NaHF2 (space group I4/mcm) by r²SCAN → density of states effective mass for electrons 0.57 mₑ, effective density of states in the conduction band at room temperature 1.1e+19 cm^-3, effective hole mass 4.2 mₑ, density of states effective mass of holes 10 mₑ, valence band effective density of states Nv at room temperature 8.1e+20 cm^-3, valence-band separation Ev1 − Ev2 0.02 eV
SbP4O12 (space group P21) by r²SCAN → density of states effective mass for electrons 6.7 mₑ, effective density of states in the conduction band at room temperature 4.4e+20 cm^-3, spacing of the two lowest conduction bands in the spin channel of the CBM 4.52 eV, effective hole mass 5.3 mₑ, density of states effective mass of holes 8.1 mₑ, valence band effective density of states Nv at room temperature 5.8e+20 cm^-3
amblygonite (LiAlPO4F) by r²SCAN → density of states effective mass for electrons 0.53 mₑ, effective density of states in the conduction band at room temperature 9.6e+18 cm^-3, energy distance from the lowest conduction band to the next 2.59 eV, effective hole mass 5.0 mₑ, density of states effective mass of holes 7.2 mₑ, valence band effective density of states Nv at room temperature 4.8e+20 cm^-3
CsMnIn2Br5 (space group I4/mcm) by r²SCAN+U+rVV10 → density of states effective mass for electrons 0.91 mₑ, effective density of states in the conduction band at room temperature 2.2e+19 cm^-3, spacing of the two lowest conduction bands in the spin channel of the CBM 0.28 eV, effective hole mass 0.93 mₑ, density of states effective mass of holes 2.7 mₑ, valence band effective density of states Nv at room temperature 1.1e+20 cm^-3
RbKAgAs (space group P21/m) by r²SCAN+rVV10 → density of states effective mass for electrons 0.57 mₑ, effective density of states in the conduction band at room temperature 1.1e+19 cm^-3, energy distance from the lowest conduction band to the next 0.13 eV, effective hole mass 4.2 mₑ, density of states effective mass of holes 6.8 mₑ, valence band effective density of states Nv at room temperature 4.4e+20 cm^-3
IrF3 (space group R-3c) by r²SCAN → density of states effective mass for electrons 11 mₑ, effective density of states in the conduction band at room temperature 8.8e+20 cm^-3, energy distance from the lowest conduction band to the next 0.11 eV, effective hole mass 2.7 mₑ, density of states effective mass of holes 2.4 mₑ, valence band effective density of states Nv at room temperature 9.6e+19 cm^-3
half-Heusler NiTbSb (space group F-43m) by r²SCAN → density of states effective mass for electrons 2.8 mₑ, effective density of states in the conduction band at room temperature 1.2e+20 cm^-3, energy distance from the lowest conduction band to the next 2.35 eV, effective hole mass 0.33 mₑ, density of states effective mass of holes 1.0 mₑ, valence band effective density of states Nv at room temperature 2.6e+19 cm^-3
FePbRbBr5 (space group C2/c) by r²SCAN+U+rVV10 → density of states effective mass for electrons 5.5 mₑ, effective density of states in the conduction band at room temperature 3.3e+20 cm^-3, spacing of the two lowest conduction bands in the spin channel of the CBM 0.19 eV, effective hole mass 4.5 mₑ, density of states effective mass of holes 5.9 mₑ, valence band effective density of states Nv at room temperature 3.6e+20 cm^-3